Relaxed structures from a DFT study of a free-standing (100) film of 8 cation layers cut from anatase (I41/amd) TiO2; 2×1 cell, with 3 × (O added as a peroxide) on each face per 72 Å² cell

They can include metastable forms, forms that only their symmetry keeps from distorting, and reference structures, such as a clean host or a free molecule. Many lattices were held, and may come from another functional. Learned potentials proposed many of the starting structures, and made any amorphous part.

A film (70 O and 32 Ti atoms), relaxed in r2SCAN+rVV10:
102
Lattice="7.5494 0 0 0 9.5298 0 0 0 28.9" pbc="T T F"
O 0.01 2.044 7.025
O 2.554 3.971 7.08
O 5.737 0.376 7.621
O 1.886 0.464 7.628
O 3.848 1.895 7.634
O 4.465 7.614 7.746
O 5.721 4.211 7.841
O 1.4 4.386 7.849
O 3.023 7.639 7.778
Ti 1.96 2.443 7.913
O 0.031 7.677 7.865
Ti 3.801 9.484 7.939
Ti 5.637 2.422 7.987
Ti 0.016 9.485 7.951
O 0.012 2.009 8.496
O 3.736 5.237 9.504
Ti 5.637 4.755 9.617
Ti 3.767 7.143 9.588
Ti 7.514 7.178 9.646
O 2.199 2.821 9.739
O 7.519 5.131 9.734
O 3.808 9.249 9.698
O 5.432 2.731 9.777
Ti 1.834 4.841 9.784
O 5.67 6.716 9.809
O 7.535 9.167 9.766
O 1.839 6.749 9.879
O 0.016 2.024 11.52
O 1.898 0.414 11.602
Ti 1.926 2.39 11.605
O 1.892 4.37 11.623
O 5.61 4.354 11.601
O 3.781 7.577 11.556
O 7.526 7.602 11.629
Ti 0.01 0.017 11.684
Ti 3.79 0.012 11.697
O 5.674 0.41 11.655
Ti 5.674 2.392 11.683
O 3.783 1.97 11.78
Ti 3.77 7.148 13.424
Ti 7.544 7.155 13.448
O 1.841 2.784 13.505
O 5.721 2.784 13.523
Ti 1.874 4.771 13.528
Ti 5.658 4.768 13.454
O 3.769 5.161 13.523
O 7.544 5.182 13.461
O 1.89 6.75 13.475
O 5.649 6.752 13.487
O 3.763 9.116 13.517
O 0.017 9.156 13.529
O 1.89 0.39 15.423
O 5.649 0.388 15.41
O 3.768 1.978 15.376
O 7.544 1.958 15.44
Ti 1.874 2.367 15.373
Ti 5.658 2.371 15.446
O 1.84 4.356 15.395
O 5.72 4.356 15.376
O 0.016 7.514 15.37
O 3.762 7.553 15.382
Ti 3.769 9.521 15.474
Ti 7.543 9.515 15.45
O 3.782 5.171 17.119
Ti 5.671 4.748 17.215
O 5.672 6.731 17.245
Ti 0.008 7.125 17.215
Ti 3.788 7.129 17.202
O 1.891 2.771 17.276
O 5.608 2.787 17.298
Ti 1.923 4.752 17.294
O 1.896 6.727 17.297
O 3.78 9.094 17.342
O 7.524 9.07 17.269
O 0.014 5.117 17.38
O 1.837 0.395 19.019
O 5.669 0.428 19.09
Ti 1.832 2.303 19.117
O 5.431 4.412 19.122
O 7.534 7.507 19.134
O 7.517 2.013 19.167
O 2.196 4.322 19.16
O 3.806 7.424 19.201
Ti 3.765 0.001 19.309
Ti 5.635 2.389 19.284
Ti 7.512 9.496 19.252
O 3.734 1.907 19.396
O 0.01 5.137 20.404
Ti 5.635 4.723 20.912
Ti 0.013 7.19 20.949
Ti 1.958 4.702 20.986
Ti 3.799 7.191 20.96
O 0.029 8.998 21.034
O 1.398 2.76 21.052
O 5.718 2.934 21.06
O 3.02 9.037 21.119
O 4.463 9.061 21.152
O 3.846 5.251 21.265
O 1.884 6.681 21.272
O 5.735 6.769 21.278
O 2.552 3.176 21.821
O 0.007 5.102 21.875

A film (70 O and 32 Ti atoms), relaxed in r2SCAN+rVV10:
102
Lattice="7.5494 0 0 0 9.5298 0 0 0 28.9" pbc="T T F"
O 1.904 0.341 6.995
O 4.451 7.944 7.051
O 5.743 0.491 7.601
O 3.78 1.92 7.595
O 0.083 2.009 7.591
O 6.358 4.302 7.718
O 1.925 4.237 7.835
O 4.915 4.277 7.752
O 3.295 7.529 7.816
O 0.064 7.704 7.806
Ti 1.911 2.429 7.92
Ti 5.695 2.432 7.907
Ti 3.856 9.472 7.883
Ti 7.531 9.493 7.956
O 1.907 0.376 8.466
O 5.629 6.675 9.475
Ti 1.859 4.735 9.617
Ti 5.66 4.769 9.563
Ti 7.531 7.158 9.58
O 1.883 2.746 9.735
O 5.7 2.662 9.667
O 1.863 6.782 9.696
O 4.094 9.092 9.709
O 7.325 9.18 9.745
O 0.015 5.197 9.778
Ti 3.726 7.072 9.751
O 3.732 5.164 9.854
O 1.911 0.359 11.484
O 5.681 4.331 11.528
O 0.017 1.969 11.619
O 3.792 1.969 11.577
O 1.862 4.309 11.602
O 3.776 7.542 11.591
O 7.511 7.555 11.568
Ti 3.819 9.522 11.576
Ti 1.904 2.364 11.653
Ti 5.685 2.372 11.666
Ti 0.017 9.521 11.654
O 5.676 0.409 11.754
Ti 1.885 4.751 13.422
Ti 5.66 4.76 13.404
O 3.782 5.16 13.425
O 1.886 6.727 13.45
Ti 0.002 7.14 13.414
O 1.901 2.747 13.499
O 5.666 2.794 13.487
O 7.543 5.154 13.481
O 5.662 6.745 13.469
Ti 3.769 7.134 13.492
O 0.074 9.127 13.491
O 3.725 9.12 13.476
Ti 3.773 0.007 15.343
O 5.662 0.406 15.337
O 1.957 4.381 15.339
O 0.019 7.56 15.336
Ti 7.545 0.014 15.416
O 1.885 0.412 15.42
O 3.781 1.979 15.384
O 7.543 1.997 15.387
Ti 1.889 2.388 15.42
Ti 5.657 2.397 15.443
O 5.605 4.362 15.359
O 3.781 7.539 15.366
O 0.012 5.184 17.094
O 1.881 2.839 17.247
Ti 1.899 4.782 17.18
Ti 5.689 4.769 17.202
O 5.672 6.743 17.202
Ti 0.012 7.149 17.158
O 3.79 9.137 17.242
O 5.668 2.803 17.303
O 1.913 6.778 17.259
Ti 3.8 7.155 17.265
O 7.485 9.109 17.271
O 3.79 5.165 17.363
O 3.732 2.009 18.977
Ti 3.73 0.093 19.085
O 0.011 1.935 19.073
O 1.661 4.438 19.096
O 7.536 7.447 19.102
O 3.924 7.611 19.145
O 1.865 0.39 19.157
Ti 1.847 2.416 19.215
O 5.902 4.428 19.153
O 5.625 0.456 19.337
Ti 5.661 2.384 19.279
Ti 7.536 9.519 19.253
O 3.786 5.226 20.433
Ti 1.845 4.718 20.899
Ti 5.741 4.727 20.932
Ti 0.029 7.191 20.88
O 1.968 2.918 20.995
Ti 3.769 7.242 20.973
O 0.009 8.986 21.023
O 3.337 9.2 21.048
O 4.895 2.907 21.05
O 6.329 2.823 21.162
O 5.745 6.63 21.187
O 1.885 6.805 21.155
O 0.078 5.111 21.326
O 4.489 8.729 21.795
O 3.733 5.228 21.905

A film (70 O and 32 Ti atoms), relaxed in r2SCAN+rVV10:
102
Lattice="7.5494 0 0 0 9.5298 0 0 0 28.9" pbc="T T F"
O 5.718 0.365 7.022
O 2.461 4.005 7.033
O 0.687 7.939 7.126
O 1.985 0.491 7.625
O 0.042 1.957 7.652
O 3.891 1.991 7.657
O 5.722 4.243 7.829
O 3.823 7.72 7.836
Ti 5.715 2.434 7.936
Ti 1.946 2.466 7.898
O 1.339 4.413 7.86
O 7.048 7.558 7.858
Ti 0.101 9.495 7.919
Ti 3.762 0 7.995
O 5.71 0.387 8.494
Ti 5.619 4.748 9.586
O 3.726 5.174 9.571
Ti 3.737 7.184 9.58
O 2.043 2.782 9.721
O 1.846 6.754 9.683
O 5.609 6.764 9.747
O 0.32 9.112 9.747
O 5.665 2.775 9.751
Ti 1.864 4.819 9.758
O 7.504 5.174 9.805
Ti 7.486 7.117 9.773
O 3.575 9.198 9.783
O 5.692 0.394 11.53
Ti 0.046 0.024 11.632
O 0.031 2.001 11.572
Ti 1.929 2.391 11.647
O 1.889 4.376 11.617
O 5.585 4.352 11.613
O 3.766 7.571 11.615
O 7.475 7.57 11.616
Ti 3.807 0.004 11.7
O 3.806 1.988 11.67
Ti 5.683 2.402 11.671
O 1.914 0.437 11.773
Ti 3.766 7.16 13.446
O 1.889 2.803 13.512
O 5.701 2.766 13.519
Ti 1.869 4.792 13.522
Ti 5.645 4.762 13.45
O 3.759 5.173 13.54
O 7.535 5.177 13.456
O 5.645 6.744 13.519
O 1.874 6.765 13.482
Ti 7.522 7.157 13.493
O 3.843 9.139 13.542
O 7.523 9.135 13.509
O 1.895 0.401 15.398
O 5.659 0.401 15.443
O 0.004 1.969 15.419
O 3.773 1.993 15.403
Ti 1.883 2.385 15.39
O 1.826 4.37 15.399
O 5.722 4.355 15.378
O 0.019 7.517 15.374
O 3.739 7.569 15.402
Ti 0.001 9.528 15.429
Ti 3.778 0.007 15.476
Ti 5.665 2.381 15.453
O 3.78 5.184 17.12
Ti 5.67 4.762 17.216
O 5.671 6.748 17.244
Ti 0.005 7.143 17.234
Ti 3.785 7.147 17.215
O 1.887 2.783 17.281
O 5.624 2.8 17.306
Ti 1.921 4.771 17.294
O 1.892 6.74 17.316
O 7.543 9.083 17.262
O 0.011 5.133 17.385
O 3.778 9.107 17.356
O 1.841 0.41 19.027
O 5.673 0.442 19.09
Ti 1.836 2.318 19.126
O 5.43 4.427 19.125
O 7.523 7.52 19.138
O 7.521 2.026 19.175
O 2.196 4.335 19.164
O 3.811 7.435 19.214
Ti 3.768 0.014 19.314
Ti 5.639 2.404 19.288
Ti 7.516 9.512 19.25
O 3.738 1.921 19.401
O 0.011 5.154 20.406
Ti 5.635 4.738 20.914
Ti 1.959 4.719 20.989
Ti 0.013 7.206 20.957
Ti 3.802 7.208 20.972
O 0.033 9.013 21.034
O 1.399 2.775 21.058
O 5.721 2.951 21.064
O 3.025 9.053 21.128
O 4.468 9.078 21.159
O 3.847 5.266 21.27
O 1.884 6.698 21.278
O 5.737 6.784 21.293
O 2.552 3.193 21.827
O 0.01 5.116 21.878

A film (70 O and 32 Ti atoms), relaxed in r2SCAN+rVV10:
102
Lattice="7.5494 0 0 0 9.5298 0 0 0 29" pbc="T T F"
O 3.729 1.946 7.022
O 4.488 7.975 7.14
O 0.072 2.063 7.591
O 5.739 0.545 7.735
O 1.881 0.368 7.777
O 6.318 4.353 7.76
O 1.957 4.253 7.93
O 4.885 4.266 7.877
O 3.329 7.504 7.873
O 7.544 7.719 7.895
Ti 5.733 2.448 7.981
Ti 1.838 2.452 8.026
Ti 0.022 9.512 8.044
Ti 3.767 9.462 7.963
O 3.781 1.948 8.495
O 5.611 6.715 9.59
Ti 1.835 4.752 9.709
Ti 5.647 4.79 9.651
Ti 7.523 7.179 9.665
O 1.654 2.733 9.827
O 5.904 2.74 9.762
O 1.851 6.78 9.751
Ti 3.712 7.082 9.831
O 3.929 9.088 9.785
O 7.526 9.254 9.821
O 3.715 5.165 9.946
O 7.548 5.235 9.855
O 3.791 2.002 11.551
O 5.641 4.361 11.613
O 7.487 7.587 11.641
Ti 3.799 0.019 11.683
O 1.909 0.397 11.656
O 5.671 0.421 11.737
Ti 1.897 2.381 11.745
Ti 5.689 2.411 11.692
O 1.869 4.327 11.685
O 3.74 7.563 11.681
Ti 0.009 0.02 11.762
O 0.007 1.986 11.827
O 5.604 2.806 13.547
Ti 1.873 4.764 13.509
Ti 5.63 4.786 13.5
O 7.526 5.169 13.514
O 5.633 6.755 13.513
Ti 7.525 7.139 13.491
O 1.972 2.764 13.585
O 3.752 5.184 13.559
O 1.867 6.754 13.564
Ti 3.748 7.176 13.562
O 0.055 9.122 13.582
O 3.765 9.153 13.571
O 5.67 0.418 15.442
O 0.005 1.989 15.436
Ti 5.675 2.41 15.438
O 1.818 4.357 15.419
O 5.656 4.388 15.43
O 7.45 7.528 15.416
Ti 3.791 0.021 15.501
O 1.896 0.403 15.488
O 3.789 1.99 15.488
Ti 1.898 2.373 15.509
O 3.818 7.571 15.453
Ti 7.548 9.528 15.493
Ti 1.862 4.784 17.24
O 1.865 6.75 17.173
O 5.682 2.797 17.319
Ti 5.621 4.783 17.318
O 3.751 5.184 17.264
O 7.512 5.161 17.344
Ti 7.525 7.145 17.256
Ti 3.734 7.174 17.309
O 0.003 9.091 17.316
O 1.934 2.821 17.359
O 3.781 9.124 17.388
O 5.63 6.766 17.45
O 5.706 0.398 19.055
O 1.873 0.468 19.146
O 0.021 2.014 19.249
Ti 5.709 2.316 19.169
O 5.492 4.321 19.216
O 1.895 4.488 19.18
O 0.218 7.497 19.174
O 3.516 7.503 19.238
Ti 3.774 0.023 19.35
Ti 1.899 2.413 19.335
Ti 0.037 9.516 19.292
O 3.81 1.948 19.41
O 5.64 6.712 20.506
Ti 1.85 4.745 20.957
Ti 5.654 4.696 21.038
Ti 0.034 7.215 20.974
Ti 3.688 7.211 21.02
O 6.093 2.738 21.127
O 1.877 2.952 21.105
O 4.537 9.029 21.123
O 7.465 9.016 21.071
O 7.541 5.132 21.223
O 3.104 9.116 21.241
O 3.682 5.308 21.265
O 1.8 6.826 21.41
O 4.934 3.208 21.861
O 5.692 6.709 21.978

A film (70 O and 32 Ti atoms), relaxed in r2SCAN+rVV10:
102
Lattice="7.5494 0 0 0 9.5298 0 0 0 28.9" pbc="T T F"
O 3.838 2.051 6.991
O 0.583 7.934 7.021
O 6.351 4.006 7.093
O 2.011 0.422 7.622
O 5.705 0.457 7.623
O 0.101 1.922 7.589
O 1.935 4.225 7.799
O 5.169 4.387 7.835
O 6.99 7.534 7.823
O 3.833 7.697 7.801
Ti 5.767 2.45 7.883
Ti 0.062 9.48 7.872
Ti 3.831 9.507 7.911
Ti 1.88 2.415 7.955
O 3.827 2.027 8.463
Ti 1.844 4.756 9.546
O 1.836 6.766 9.543
O 7.503 5.188 9.644
Ti 3.729 7.191 9.556
O 1.689 2.741 9.742
O 5.99 2.828 9.716
O 3.719 5.175 9.716
Ti 7.524 7.125 9.709
O 0.162 9.159 9.688
O 3.784 9.164 9.726
Ti 5.594 4.828 9.758
O 5.612 6.765 9.778
O 3.815 2.013 11.489
Ti 0.05 0.022 11.635
Ti 3.803 0.007 11.647
O 1.929 0.42 11.642
O 5.7 0.408 11.55
Ti 5.718 2.386 11.582
O 1.87 4.365 11.576
O 5.579 4.363 11.598
O 3.693 7.585 11.588
O 7.536 7.559 11.572
O 0.034 1.971 11.738
Ti 1.932 2.407 11.658
Ti 1.866 4.774 13.413
O 7.521 5.164 13.445
O 5.634 6.751 13.426
Ti 3.748 7.173 13.421
O 1.979 2.789 13.495
O 5.653 2.788 13.48
Ti 5.622 4.777 13.495
O 3.747 5.188 13.498
O 1.862 6.759 13.5
Ti 7.521 7.14 13.455
O 0.024 9.119 13.481
O 3.825 9.159 13.5
O 1.817 4.354 15.343
O 7.452 7.526 15.34
Ti 3.8 0.002 15.442
O 1.91 0.392 15.381
O 5.682 0.412 15.388
O 0.024 1.977 15.364
O 3.798 1.983 15.405
Ti 1.915 2.378 15.426
Ti 5.685 2.384 15.352
O 5.649 4.377 15.371
O 3.816 7.568 15.372
Ti 0.018 9.527 15.403
O 1.865 6.738 17.095
O 5.695 2.787 17.249
Ti 1.863 4.773 17.161
O 3.755 5.175 17.194
Ti 7.529 7.14 17.195
Ti 3.737 7.159 17.209
O 0.025 9.084 17.236
O 1.946 2.81 17.278
Ti 5.625 4.769 17.27
O 7.513 5.15 17.277
O 3.781 9.116 17.315
O 5.636 6.758 17.372
O 5.713 0.383 18.979
O 1.881 0.455 19.074
Ti 5.715 2.299 19.091
O 5.492 4.309 19.15
O 1.901 4.472 19.106
O 0.217 7.486 19.099
O 0.03 2 19.175
O 3.522 7.49 19.161
Ti 0.046 9.506 19.216
Ti 3.781 0.007 19.279
O 3.818 1.934 19.335
Ti 1.908 2.402 19.26
O 5.645 6.695 20.437
Ti 1.855 4.73 20.884
Ti 0.036 7.204 20.906
Ti 3.689 7.197 20.937
O 1.886 2.936 21.03
Ti 5.661 4.68 20.976
O 7.474 9.004 20.997
O 6.1 2.724 21.055
O 4.543 9.012 21.051
O 7.548 5.114 21.151
O 3.688 5.294 21.198
O 3.11 9.102 21.168
O 1.802 6.812 21.332
O 4.944 3.191 21.796
O 5.708 6.694 21.909

A film (70 O and 32 Ti atoms), relaxed in r2SCAN+rVV10:
102
Lattice="7.5494 0 0 0 9.5298 0 0 0 28.9" pbc="T T F"
O 3.726 1.931 6.98
O 4.482 7.958 7.093
O 0.08 2.048 7.558
O 1.883 0.351 7.733
O 5.745 0.528 7.698
O 6.322 4.339 7.72
O 4.889 4.247 7.834
O 3.328 7.489 7.836
O 1.957 4.241 7.894
O 7.547 7.701 7.867
Ti 3.769 9.447 7.92
Ti 1.847 2.441 7.982
Ti 5.743 2.432 7.953
Ti 0.029 9.494 8.004
O 3.786 1.933 8.452
Ti 5.648 4.775 9.605
O 5.614 6.702 9.55
Ti 7.525 7.165 9.64
O 5.909 2.731 9.728
Ti 1.838 4.744 9.677
O 1.853 6.768 9.729
O 3.928 9.077 9.743
O 1.666 2.72 9.791
O 0.001 5.223 9.814
Ti 3.719 7.072 9.793
O 7.542 9.242 9.785
O 3.719 5.151 9.906
O 3.795 1.995 11.52
Ti 3.806 0.011 11.642
O 1.917 0.383 11.629
O 1.859 4.322 11.649
O 5.65 4.359 11.573
O 3.763 7.554 11.639
O 7.467 7.579 11.62
Ti 0.019 0.008 11.715
O 5.681 0.418 11.682
Ti 1.904 2.383 11.692
Ti 5.698 2.394 11.679
O 0.021 1.976 11.794
Ti 5.629 4.767 13.438
O 1.985 2.779 13.549
O 5.618 2.8 13.512
Ti 1.869 4.778 13.488
O 3.756 5.181 13.502
O 7.521 5.167 13.496
O 1.862 6.747 13.475
O 5.637 6.76 13.547
Ti 7.522 7.14 13.485
Ti 3.751 7.168 13.522
O 0.045 9.125 13.549
O 3.806 9.147 13.523
Ti 0.033 0.008 15.434
O 1.911 0.425 15.432
O 5.693 0.409 15.415
O 0.024 2.003 15.39
Ti 1.914 2.402 15.424
O 1.839 4.392 15.413
O 5.635 4.37 15.374
O 0.026 7.561 15.419
O 3.663 7.558 15.398
Ti 3.802 0.024 15.452
O 3.804 1.988 15.451
Ti 5.691 2.396 15.471
O 5.623 6.749 17.133
Ti 5.621 4.779 17.201
O 1.939 2.807 17.296
O 5.716 2.822 17.311
Ti 1.848 4.792 17.289
O 3.732 5.169 17.296
O 7.516 5.2 17.274
Ti 3.744 7.174 17.256
Ti 7.486 7.16 17.285
O 3.838 9.118 17.305
O 0.035 9.153 17.313
O 1.851 6.779 17.429
O 1.939 0.384 19.096
Ti 1.959 2.336 19.148
Ti 0.032 0.048 19.181
O 3.826 1.987 19.186
O 1.736 4.325 19.191
O 5.641 4.482 19.153
O 3.972 7.503 19.152
O 7.218 7.594 19.187
O 5.711 0.441 19.328
O 0.053 1.998 19.253
Ti 5.702 2.422 19.338
Ti 3.837 9.513 19.307
O 1.836 6.715 20.446
Ti 5.609 4.76 20.931
Ti 1.853 4.698 21.019
Ti 3.771 7.2 20.959
Ti 7.443 7.219 21.013
O 2.337 2.739 21.09
O 5.67 2.946 21.079
O 3.683 9.004 21.065
O 0.589 9.128 21.055
O 3.733 5.122 21.224
O 7.438 5.285 21.259
O 5.535 6.781 21.327
O 1.144 3.176 21.789
O 6.949 8.806 21.821
O 1.879 6.738 21.92
